Simulation summary

We ran r²SCAN on a (100)-oriented Mg<sub>8</sub>Pd<sub>2</sub>Zn surface (space group C2/m) (Mg termination above Zn) and found that its work function φ is 3.69 eV. We ran r2SCAN+rVV10 on a (100)-oriented La<sub>6</sub>P<sub>2</sub>Se<sub>3</sub>S surface (space group C2/m) (La<sub>2</sub>PSe termination above La<sub>2</sub>SeS) and found that its work function φ is 2.62 eV. When the (100) surface of Ti7TaC8 (space group Fm-3m) (ending in Ti3TaC4 over Ti4C4) is calculated with r²SCAN, the work function φ is 4.16 eV. When a (001)-oriented CaMgPb surface (space group Pnma) (Ca termination above Pb) is calculated with r²SCAN, the work function φ is 2.69 eV. We ran r²SCAN on the (101) surface of LaRhGe3 (space group I4mm) (ending in half a plane of La over Ge) and found that its work function φ is 3.10 eV. When a (201)-oriented Nb<sub>2</sub>Te<sub>3</sub> surface (space group C2/m) (Nb termination above Te, a half layer of Te and Te) is calculated with r2SCAN+rVV10, the work function φ is 3.90 eV. We ran r²SCAN on a (100)-oriented HfNiGe surface (space group Pnma) (Hf termination above Ni) and found that its work function φ is 3.12 eV. When a (100)-oriented Ni<sub>3</sub>Ge<sub>4</sub> surface (space group C2/m) (Ge termination above Ni) is calculated with r²SCAN, the work function φ is 4.51 eV. We ran r²SCAN on the (001) surface of Cu2HgGeTe2S2 (space group Fmm2) (ending in half a plane of Cu over 2 Te) and found that its work function φ is 4.19 eV. We ran r²SCAN on the (001) surface of EuRu2Si2 (space group I4/mmm) (ending in half a plane of Eu over Si) and found that its work function φ is 2.34 eV. We ran r²SCAN on a (210)-oriented Mg<sub>2</sub>Au surface (space group Pnma) (MgAu termination above Mg) and found that its work function φ is 3.96 eV. We ran r²SCAN on a (0001)-oriented PrAuIn surface (space group P-62m) (Au<sub>2</sub>In<sub>3</sub> termination above Pr<sub>3</sub>Au) and found that its work function φ is 4.29 eV. We ran r2SCAN+rVV10 on a (100)-oriented Y<sub>6</sub>Si<sub>2</sub>TeSe<sub>3</sub> surface (space group C2/m) (Se termination above Y<sub>2</sub>Si) and found that its work function φ is 3.53 eV. When a (011)-oriented Rh<sub>6</sub>Zn<sub>5</sub>Si surface (space group Immm) (a half layer of Zn termination above Rh, Zn and Rh) is calculated with r²SCAN, the work function φ is 4.26 eV. When a (110)-oriented TaNi<sub>4</sub>Pd surface (space group F-43m) (TaNi<sub>2</sub>Pd termination above 2 Ni) is calculated with r²SCAN, the work function φ is 4.50 eV. We ran r²SCAN on a (100)-oriented L21 Co<sub>2</sub>TiAl surface (TiAl termination above 2 Co) and found that its work function φ is 3.73 eV. When a (20-1)-oriented Ca<sub>2</sub>Cu<sub>2</sub>Al<sub>3</sub> surface (space group C2/m) (Al termination above Cu) is calculated with r²SCAN, the work function φ is 4.34 eV. When a (101)-oriented D023 zirconium trialuminide surface (a half layer of Al termination above Al, Al, Al and Zr) is calculated with r²SCAN, the work function φ is 4.01 eV. Measurements on ZrAl3 (phase not stated) find a work function of 3.31 eV (1400 K, approximate). When a (110)-oriented NaCl-type erbium monophosphide surface (ErP termination above ErP) is calculated with r²SCAN, the work function φ is 3.93 eV. We ran r²SCAN on a (111)-oriented B2 ScIr surface (space group Pm-3m) (Sc termination above Ir) and found that its work function φ is 2.99 eV. When the (0001) surface of Sc4Ru3Al (space group R-3m) (ending in Sc over Ru) is calculated with r²SCAN, the work function φ is 3.24 eV. When a (001)-oriented Ni<sub>2</sub>Co<sub>3</sub>O<sub>8</sub> surface (space group C2/m) (2 O termination above Ni) is calculated with r²SCAN, the work function φ is 6.03 eV. We ran r²SCAN on the (001) surface of NbNiP2 (space group Pnma) (ending in P over Ni) and found that its work function φ is 5.19 eV. We ran r²SCAN on the (11-20) surface of Ni3(O2)4 (space group R-3) (ending in O over Ni (out of Ni2O2) and O) and found that its work function φ is 5.60 eV. When a (001)-oriented Sc<sub>2</sub>InSe<sub>4</sub> surface (space group Cmcm) (InSe termination above Se) is calculated with r²SCAN, the work function φ is 4.63 eV. When a (011)-oriented ordered Ta<sub>0.2</sub>Nb<sub>0.8</sub>C surface (space group Immm) (a half layer of Nb termination above C, Nb, C, Nb, C and Nb) is calculated with r²SCAN, the work function φ is 3.05 eV. When a (001)-oriented YGa surface (space group Cmcm) (YGa termination above YGa) is calculated with r²SCAN, the work function φ is 3.34 eV. When a (001)-oriented HfGeSe surface (space group P4/nmm) (Se termination above Hf) is calculated with r²SCAN, the work function φ is 4.69 eV. When a (111)-oriented L21 Co<sub>2</sub>VSi surface (a half layer of Si termination above Co) is calculated with r²SCAN, the work function φ is 4.84 eV. We ran r²SCAN on a (100) slab of YMn₄Al₈ (space group I4/mmm) (Al termination above Al and 4 Mn) and found that its work function φ is 4.46 eV. When a (211)-oriented SrMg<sub>4</sub>Ag<sub>2</sub> surface (space group P4<sub>2</sub>/mnm) (Mg termination above MgAg) is calculated with r²SCAN, the work function φ is 3.52 eV. When a (110)-oriented L12 NbIr<sub>3</sub> surface (2 Ir termination above NbIr) is calculated with r²SCAN, the work function φ is 4.53 eV.